Calculated properties

formula	symmetry	case	method	calculated band-gap energy [eV]
orthorhombic Sn3ZnO4	Amm2	-2% biaxial strain in the (001) plane	r2SCAN0	2.02